## rocksalt-structured Al0.67Sc0.33N with 2.08% of its cation sites taken by Mg and 2.08% by Hf, zero stress, one Al30Sc16HfMgN48 special quasirandom structure (SQS)
DFT (LDA) results
remark: not checked against measurements
cell length a: 4.194 angstrom

## silicon-I, O–Zn complex (O_{i}–Zn_{Si}), charge -1, spin 1/2, about Cs symmetry, nucleus: Si with 3 Si at 2.33 to 2.36 Å and 1 Zn at 2.36 Å, 3.46 Å from the atom with the most spin
r²SCAN on HSE06 geometries results
site spin magnetisation (Voronoi-cell integration): 0.141 electrons

## reaction 2 RuAl(s) + Al(C2H5)3(g) → Ru2Al3(s) + 9/4 C(s) + 15/4 CH4(g)
RPBE//rev-vdW-DF2 results
remark: this method missed its lab check, putting depositions too far uphill
reaction energy (electronic): -2.92 eV
ΔG_rxn (200 °C, each gas at 1 bar): -4.37 eV
ΔG_rxn (300 °C, each gas at 1 bar): -4.64 eV
ΔG_rxn (400 °C, each gas at 1 bar): -4.90 eV

## rhodium silicide (RhSi) [Pnma], free-standing (001) nanofilm (thickness 0.64 nm), slab of 8 atomic planes cleaved to leave Si 0.93 Å above the underlying Rh plane on each face, conduction along [010] at 300 K
DFT-r2SCAN results
remark: not checked against measurements
ballistic conductance per unit width G/W: 4.25 G₀/nm
ballistic conductance per unit cross-sectional area: 0.517 ×10¹⁵ S/m²
Sharvin conductance per unit area relative to the bulk value: 1.37
ratio of electrical conductivity to that of the bulk for a common constant relaxation time: 1.44